Calculated properties

Within PBE0, triclinic ZrRbF₅ [P1̄, triclinic] is found to have an ion-clamped dielectric constant of 2.28, a lowest optical phonon frequency at Γ of 36 cm-1 and a highest zone-centre vibrational frequency including the LO shift of 626 cm-1.

orthorhombic HfP₂O₇ [P2₁2₁2₁, orthorhombic] was studied in r2SCAN, where its ion-clamped dielectric constant equals 2.68, its lowest optical phonon frequency at Γ equals 25 cm-1 and its highest zone-centre vibrational frequency including the LO shift equals 1292 cm-1.

LiCd2AlTe4 [Pmn21] was studied in r2SCAN, where its ion-clamped dielectric constant equals 6.37.

Within HSE06, on the structure from r2SCAN, triclinic NbBa₃O₆ [P1, triclinic] is found to have an ion-clamped dielectric constant of 4.17.

Within r2SCAN, NaTaO3 [R3c] is found to have an ion-clamped dielectric constant of 4.61, a lowest optical phonon frequency at Γ of 76 cm-1, a highest zone-centre vibrational frequency including the LO shift of 954 cm-1 and an average frequency of the IR-active modes of 105 cm-1.

Within r2SCAN, triclinic Al₃ZnGeN₅ [P1, triclinic] is found to have an ion-clamped dielectric constant of 4.74, a lowest optical phonon frequency at Γ of 193 cm-1, a highest zone-centre vibrational frequency including the LO shift of 877 cm-1 and an average frequency of the IR-active modes of 569 cm-1.

Within r2SCANh, monoclinic ZnHgSi₂As₃P [Pc, monoclinic] is found to have an ion-clamped dielectric constant of 10.94, a lowest optical phonon frequency at Γ of 40 cm-1 and a highest zone-centre vibrational frequency including the LO shift of 495 cm-1.

Gd8W9Mo3O48 [R3] was studied in HSE06, where its ion-clamped dielectric constant equals 2.50, its lowest optical phonon frequency at Γ equals 34 cm-1, its highest zone-centre vibrational frequency including the LO shift equals 1030 cm-1 and its width of the negative-permittivity region between 770 and 1250 cm⁻¹ equals 128 cm-1.

Within r2SCANh, monoclinic Ti₁₀SiO₂₂ [C2, monoclinic] is found to have an ion-clamped dielectric constant of 5.22, a lowest optical phonon frequency at Γ of 67 cm-1 and a highest zone-centre vibrational frequency including the LO shift of 1040 cm-1.

orthorhombic TiGe₂O₆ [Pnnm, orthorhombic] was studied in r2SCAN, where its ion-clamped dielectric constant equals 4.94, its lowest optical phonon frequency at Γ equals 94 cm-1, its highest zone-centre vibrational frequency including the LO shift equals 836 cm-1, its frequency of the softest polar mode equals 113 cm-1 and its Δn(0) equals 3.98.

Within B3LYP, tetragonal AlLiNaBTe₄ [I4̄, tetragonal] is found to have an ion-clamped dielectric constant of 5.79, a lowest optical phonon frequency at Γ of 52 cm-1 and a highest zone-centre vibrational frequency including the LO shift of 505 cm-1.

Within r2SCAN, trigonal ZnMg₂P₂ [P3m1, trigonal] is found to have an ion-clamped dielectric constant of 9.29, a lowest optical phonon frequency at Γ of 123 cm-1, a highest zone-centre vibrational frequency including the LO shift of 409 cm-1 and an average frequency of the IR-active modes of 173 cm-1.

tetragonal CdK₂GeSe₄ [I4̄2m, tetragonal] was studied in r2SCANh, where its ion-clamped dielectric constant equals 4.87, its lowest optical phonon frequency at Γ equals 62 cm-1 and its highest zone-centre vibrational frequency including the LO shift equals 295 cm-1.

Within r2SCAN, orthorhombic BiLiTe₂ [Fdd2, orthorhombic] is found to have an ion-clamped dielectric constant of 22.01.

Within r2SCAN, monoclinic LiAl₄O₈H₃ [Pm, monoclinic] is found to have an ion-clamped dielectric constant of 2.93, a lowest optical phonon frequency at Γ of 143 cm-1, a highest zone-centre vibrational frequency including the LO shift of 3416 cm-1 and an average frequency of the IR-active modes of 392 cm-1.

Within HSEsol, orthorhombic SnZnAg₂Te₂S₂ [Fmm2, orthorhombic] is found to have an ion-clamped dielectric constant of 8.21, a lowest optical phonon frequency at Γ of 25 cm-1 and a highest zone-centre vibrational frequency including the LO shift of 321 cm-1.

Within r2SCAN, orthorhombic NaK₂PO₄ [Pnma, orthorhombic] is found to have an ion-clamped dielectric constant of 2.32, a lowest optical phonon frequency at Γ of 36 cm-1, a highest zone-centre vibrational frequency including the LO shift of 1092 cm-1 and an average frequency of the IR-active modes of 133 cm-1.

Within PBEsol+U, orthorhombic FeNaO₂ [Pna2₁, orthorhombic] is found to have an ion-clamped dielectric constant of 4.30, a lowest optical phonon frequency at Γ of 97 cm-1, a highest zone-centre vibrational frequency including the LO shift of 719 cm-1 and an average frequency of the IR-active modes of 310 cm-1.

Within HSE06, on the structure from r2SCAN+U, monoclinic CuAg₂O₄ [P2₁/c, monoclinic] is found to have an ion-clamped dielectric constant of 8.44.

Within r2SCAN, orthorhombic BeLiNaF₄ [Pnma, orthorhombic] is found to have an ion-clamped dielectric constant of 1.80, a lowest optic-mode frequency ω_opt,min of 67 cm-1, a highest zone-centre vibrational frequency including the LO shift of 976 cm-1 and a reciprocal effective permittivity for polarons (1/ε∞ − 1/ε0) of 0.378.

Within r2SCAN+U, monoclinic V₂TiO₇ [C2, monoclinic] is found to have an ion-clamped dielectric constant of 6.26, a lowest optic-mode frequency ω_opt,min of -160 cm-1, a highest zone-centre vibrational frequency including the LO shift of 1061 cm-1, a largest principal value of Z*(Ti) of 10.38 e and a highest principal index of refraction of 2.63.

monoclinic W₄Nb₃ZrMgLi₃O₂₄ [P2, monoclinic] was studied in r2SCAN, where its ion-clamped dielectric constant equals 4.51, its lowest optical phonon frequency at Γ equals -34 cm-1 and its highest zone-centre vibrational frequency including the LO shift equals 994 cm-1.

K2W2O7 [P21/c] was studied in r2SCANh, where its ion-clamped dielectric constant equals 3.63, its lowest optical phonon frequency at Γ equals 26 cm-1 and its highest zone-centre vibrational frequency including the LO shift equals 947 cm-1.

Cs2LiPO4 [Cmc21] was studied in r2SCAN, where its ion-clamped dielectric constant equals 2.65, its lowest optical phonon frequency at Γ equals 46 cm-1 and its highest zone-centre vibrational frequency including the LO shift equals 1065 cm-1.

Al2TiO5 [P-1] was studied in r2SCAN, where its ion-clamped dielectric constant equals 3.82, its lowest optical phonon frequency at Γ equals 120 cm-1, its highest zone-centre vibrational frequency including the LO shift equals 949 cm-1, its frequency of the softest polar mode equals 143 cm-1 and its Δn(0) equals 1.32.

Within PBE0, cubic TiGaAcSrO₆ [F4̄3m, cubic] is found to have an ion-clamped dielectric constant of 4.46, a lowest optical phonon frequency at Γ of -80 cm-1 and a highest zone-centre vibrational frequency including the LO shift of 813 cm-1.

Within r2SCAN, trigonal ZnLi₂SeS [P3m1, trigonal] is found to have an ion-clamped dielectric constant of 5.13, a lowest optical phonon frequency at Γ of 101 cm-1, a highest zone-centre vibrational frequency including the LO shift of 444 cm-1 and an average frequency of the IR-active modes of 171 cm-1.

Within r2SCAN, Ba3SrZr4O12 [P42/nmc] is found to have an ion-clamped dielectric constant of 4.43, a lowest optical phonon frequency at Γ of 51 cm-1, a highest zone-centre vibrational frequency including the LO shift of 795 cm-1, an average frequency of the IR-active modes of 101 cm-1 and a smallest principal static dielectric constant of 44.5.

Within r2SCAN, rhombohedral Sn₂MgLi₂Te₄ [R3̄m, rhombohedral] is found to have an ion-clamped dielectric constant of 12.02.

monoclinic HgCsF₄ [C2/c, monoclinic] was studied in HSE06, on the structure from r2SCAN+rVV10, where its ion-clamped dielectric constant equals 2.92.

Within r2SCAN+U, monoclinic W₂V₂O₁₁ [C2/m, monoclinic] is found to have an ion-clamped dielectric constant of 5.38, a lowest optic-mode frequency ω_opt,min of 11 cm-1, a highest zone-centre vibrational frequency including the LO shift of 1068 cm-1, a highest principal index of refraction of 2.49 and a largest principal value of Z*(W) of 10.97 e.

orthorhombic BiLuS₃ [Pnma, orthorhombic] was studied in r2SCANh, where its ion-clamped dielectric constant equals 7.60, its lowest optical phonon frequency at Γ equals 33 cm-1 and its highest zone-centre vibrational frequency including the LO shift equals 343 cm-1.